First-principles data

Within PBEsol+SOC, Pd8Li (space group I4/mmm) (with the lattice vectors of Pd8Cu) is found to have a density of states within about 0.2 eV of the Fermi level of 1.344 states/eV per atom.
Zr3S2Se2Te2 (space group P3m1) was studied in DFT-LDA, where its density of states within about 0.2 eV of the Fermi level equals 0.480 states/eV per atom.
Within rVV10+SOC, LaMnSiN (space group P4/nmm) (uniaxially strained by -3.6% along [001]) is found to have a density of states within about 0.2 eV of the Fermi level of 0.369 states/eV per atom, a largest spin moment on one atom of 1.334 μB and a largest orbital moment on one atom, in size of 0.027 μB.
Hf2FeCo6 (space group C2/m) (ε_biax = +3% in the (010) plane, all other strains zero) was studied in r²SCAN, where its density of states within about 0.2 eV of the Fermi level equals 0.880 states/eV per atom, its spin polarisation near the Fermi level equals -53.76 % and its largest spin moment on one atom equals 2.607 μB.
Within AM05, CV2 (space group P-3m1) (-1% biaxial strain in the (11-20) plane) is found to have a density of states within about 0.2 eV of the Fermi level of 0.536 states/eV per atom and a mean Fermi velocity of 2.195 10⁵ m/s.
Mo4CrMn3 (space group P4/mmm) was studied in AM05, where its density of states within about 0.2 eV of the Fermi level equals 1.297 states/eV per atom, its spin polarisation near the Fermi level equals 46.80 % and its largest spin moment on one atom equals 1.702 μB.
Ta5Hf2 (space group I4/mmm) (on the lattice of Ta5Nb2) was studied in GGA-PBEsol, where its density of states within about 0.2 eV of the Fermi level equals 1.383 states/eV per atom.
Ti3Sn (space group Pm-3m) (ε_biax = +2.4% in the (110) plane, all other strains zero) was studied in rev-vdW-DF2, where its density of states within about 0.2 eV of the Fermi level equals 1.566 states/eV per atom, its mean Fermi velocity equals 1.754 10⁵ m/s, its energy relative to the unstrained cell equals 15.59 meV/atom and its mean in-plane stress, positive in tension equals 6.034 GPa.
Within DFT-LDA, Hf3Au5 (space group P4/mmm) is found to have a density of states within about 0.2 eV of the Fermi level of 0.543 states/eV per atom.
TiMoCN (space group R3m) (P = 6 GPa) was studied in TPSS, where its density of states within about 0.2 eV of the Fermi level equals 0.382 states/eV per atom and its mean Fermi velocity equals 5.385 10⁵ m/s.
Within LDA (VWN), MgMnRh2 (space group Fm-3m) (remark: not the ground state) is found to have a density of states within about 0.2 eV of the Fermi level of 1.112 states/eV per atom, a mean Fermi velocity of 2.239 10⁵ m/s, a spin polarisation near the Fermi level of 60.34 % and a largest spin moment on one atom of 3.292 μB.
Within LDA (VWN), Cr4BC (space group I422) (+1.6% biaxial strain in the (001) plane, other dimensions held) is found to have a density of states within about 0.2 eV of the Fermi level of 0.902 states/eV per atom.
RuFeP2 (space group P21/m) was studied in GGA-PBEsol, where its density of states within about 0.2 eV of the Fermi level equals 0.446 states/eV per atom, its spin polarisation near the Fermi level equals -31.59 % and its largest spin moment on one atom equals 0.307 μB.
RuAgP (space group F-43m) was studied in SCAN, where its density of states within about 0.2 eV of the Fermi level equals 0.522 states/eV per atom and its mean Fermi velocity equals 5.932 10⁵ m/s.
Hf4Pd (space group Fmmm) (with the lattice vectors of Ta4Pd) was studied in GGA-PBEsol, where its density of states within about 0.2 eV of the Fermi level equals 1.163 states/eV per atom.
IrCuZnGa (space group I-4m2) was studied in GGA-PBEsol, where its density of states within about 0.2 eV of the Fermi level equals 0.310 states/eV per atom and its mean Fermi velocity equals 7.163 10⁵ m/s.
Hf3W (space group Immm) (with the lattice vectors of Ta3W) was studied in MN15-L, where its density of states within about 0.2 eV of the Fermi level equals 1.005 states/eV per atom and its mean Fermi velocity equals 4.226 10⁵ m/s.
Within vdW-DF-C09, IrCu3 (space group C2/m) is found to have a density of states within about 0.2 eV of the Fermi level of 0.663 states/eV per atom and a mean Fermi velocity of 4.002 10⁵ m/s.
1T-PdSe2 (space group P-3m1) (uniaxially strained by -2.4% along [0001]) was studied in HSE, where its density of states within about 0.2 eV of the Fermi level equals 0.294 states/eV per atom and its mean Fermi velocity equals 5.292 10⁵ m/s.
CuAl2-type AgIn2 was studied in WC, where its density of states within about 0.2 eV of the Fermi level equals 0.409 states/eV per atom.
Within MS-B86bl, Zr4PbCdC2 (space group P-6m2) is found to have a density of states within about 0.2 eV of the Fermi level of 0.474 states/eV per atom.
Ge7C (space group P-43m) was studied in r²SCAN, where its density of states within about 0.2 eV of the Fermi level equals 0.075 states/eV per atom, its shear modulus (Hill average) equals 59.27 GPa, its Young's modulus (Hill average) equals 144.1 GPa, its elastic constant C11 equals 144.9 GPa, its elastic constant C12 equals 54.42 GPa and its elastic constant C44 equals 71.00 GPa.
Within PBEsol+U, K2WF6 (space group P-62m) is found to have a density of states within about 0.2 eV of the Fermi level of 1.020 states/eV per atom.
HfNb2Cu (space group P4/mmm) was studied in GGA-PBEsol, where its density of states within about 0.2 eV of the Fermi level equals 0.896 states/eV per atom.
Within mBEEF, Ti5Rh3 (space group Im-3m) is found to have a density of states within about 0.2 eV of the Fermi level of 1.131 states/eV per atom.
Ba4Al (space group I4/m) (with the lattice vectors of Ba4Ga) was studied in GGA-PBEsol, where its density of states within about 0.2 eV of the Fermi level equals 0.981 states/eV per atom, its shear modulus (Hill average) equals 8.49 GPa, its Young's modulus (Hill average) equals 20.79 GPa, its elastic constant C11 equals 17.95 GPa, its elastic constant C12 equals 8.74 GPa and its elastic constant C13 equals 7.56 GPa.
Within WC, Zr4N3 (space group R3m) (+1.6% biaxial strain parallel to (0001)) (remark: doubtful: the average over energy may be far from the value at the Fermi level itself, and can even change the other way) is found to have a density of states within about 0.2 eV of the Fermi level of 0.670 states/eV per atom.
Within GGA-PBEsol, SrMoPO2 (space group P4/mmm) (P = 12 GPa) is found to have a density of states within about 0.2 eV of the Fermi level of 0.293 states/eV per atom.
MoCo2Al3 (space group P4/mmm) was studied in r²SCAN, where its density of states within about 0.2 eV of the Fermi level equals 0.588 states/eV per atom, its shear modulus (Hill average) equals 75.82 GPa, its Young's modulus (Hill average) equals 200.7 GPa, its elastic constant C11 equals 337.1 GPa, its elastic constant C12 equals 88.59 GPa and its elastic constant C13 equals 175.8 GPa.
Within vdW-DF-C09, La5BiSe4 (space group I4/m) is found to have a density of states within about 0.2 eV of the Fermi level of 0.567 states/eV per atom.
HgSnBi2 (space group P4/mmm) was studied in MN15-L (remark: doubtful), where its density of states within about 0.2 eV of the Fermi level equals 0.501 states/eV per atom and its mean Fermi velocity equals 8.386 10⁵ m/s.
ScIr2Ga (space group Fm-3m) was studied in MS2, where its density of states within about 0.2 eV of the Fermi level equals 0.098 states/eV per atom.